First-principles data

tungsten rhenium oxide W2ReO9 in Cmmm, Ta dopant on a W site, site fraction 1/4
functional: r2SCAN
energy of substitution: -2.05 eV

2H beta-GaSe, Rh dopant on a Se site, site fraction 1/16
functional: SevenNet-l3i5+D3(BJ) (machine-learned potential)
energy of substitution: 2.10 eV

gamma-TeO2, Be dopant on a Te site, site fraction 1/8
functional: PBEsol
energy of substitution: -1.55 eV

keatite (SiO2), As dopant on a Si site (site 1 of 2), site fraction 1/12
functional: LDA
remark: doubtful: it includes the strain energy of another functional's geometry
energy of substitution: 6.68 eV

karrooite (MgTi2O5), Ta dopant on a Mg site, site fraction 1/6
functional: PBEsol
energy of substitution: 1.56 eV

Ca2BN2F in Pnma, Si substituting for B, 1 in 8
functional: HSE06
energy of substitution: 3.21 eV

Cr3Fe3GeAs2 in P31m, Au dopant on a Fe site, site fraction 1/9
functional: PBEsol
remark: doubtful
energy of substitution: 1.62 eV

NbRh in Pmma, Au substituting for Rh (site 1 of 2), 1 in 12
functional: LDA
remark: doubtful: it includes the strain energy of another functional's geometry
energy of substitution: 0.46 eV